Computed values

Within r2SCAN, LaCuZnAs2 (P3m1) is found to have a static dielectric constant of 26.9.
CoTaTe₂ (P3m1) was studied in r2SCAN+rVV10 (remark: without LO-TO splitting), where its highest zone-center phonon frequency equals 298 cm⁻¹.